Simulation summary

Formula  Case  Method  Remark  Result
dried amorphous SiO2, with strained, exposed Si and 1.4 free OH per nm²  surface O atom (bonded to Si, and to C of the adsorbate; 0.2 Å below the adsorbate-free surface's top heavy atom) beside reacted butanal (inserted into a surface Si-O bond), coverage 0.69 per nm²  r²SCAN ΔSCF on r²SCAN+rVV10 geometries  its lab check passed, but had no case like this; one small patch, and a learned potential made the glass; the surface is metastable, as it has a lower form; other products may be lower  O 1s BE (vs. E_vac of the adsorbate-free surface, one-point calibration to experiment) 538.12 eV; O 1s binding energy shift relative to the substrate peak -0.04 eV; O 1s initial-state shift vs. the substrate line -0.06 eV; O 1s core-level shift from the substrate line (final-state part only) 0.02 eV
bare monoclinic HfO2(-111)  surface O atom (bonded to Hf, and to W of the adsorbate; 0.6 Å above the adsorbate-free surface's top heavy atom) beside reacted WF6 (split into F5W (on Hf and O) and F (on Hf)), coverage 0.76 per nm²  HSE06 ΔSCF on r²SCAN+rVV10 geometries  its lab check passed, but had no case like this; other products may be lower  O 1s BE (vs. E_vac of the adsorbate-free surface, one-point calibration to experiment) 536.08 eV; O 1s binding energy shift relative to the substrate peak 0.59 eV